Computed values

Compound & Symmetry & System & Theory & Remark & Result \\
\hline
NiMoSi & F-43m & (110) facet, 4.0 Å film & PBE & doubtful & density of electronic states g(E) within roughly 0.2 eV on either side of the Fermi level 0.701 states/eV per atom \\
CuAg & C2/m & - & vdW-DF-C09 & - & density of electronic states g(E) within roughly 0.2 eV on either side of the Fermi level 0.290 states/eV per atom; Fermi-surface average of v_F 10.16 10⁵ m/s \\